Calculated properties

bare W(110) versus amorphous Si3N4 with 4.3 NH2 and 4.3 NH per nm², initial uptake of tetrakis(dimethylamido)hafnium after the inhibitor N,N-dimethylaniline (100 Pa; a full layer wherever it stays), precursor at 10 Pa | transition-state theory on r2SCAN+rVV10 (no better than guessing on published processes) (remark: this method missed its lab check on sticking probabilities; first steps on ideal surfaces, not a film's selectivity; one patch of a glass that a learned potential made; the slab has a lower form; this approach missed its lab check on selectivity; uptake on W(110) is rough) | log10 uptake rate on W(110) minus log10 uptake rate on Si3N4 at 150 °C: -14.2 | log10 uptake rate on W(110) minus log10 uptake rate on Si3N4 at 250 °C: -11.8 | log10 uptake rate on W(110) minus log10 uptake rate on Si3N4 at 350 °C: -10.0